Calculated properties

| Formula | Symmetry | System | Method | Remark | Net spin on all the F atoms [electrons] | Net spin on all the Mg atoms [electrons] | Net spin on all the O atoms [electrons] | Net spin on all the Si atoms [electrons] |
|---|---|---|---|---|---|---|---|---|
| alpha-quartz SiO2 | P3221, #154 | pair made of a F substitutional on O and a Mg substitutional on Si, charge 0, spin 1/2, about C1 symmetry | PBEsol on HSE06 geometries | HSE06, which gave the structure, may spread the hole too far | 0.00 | -0.01 | 1.01 | -0.01 |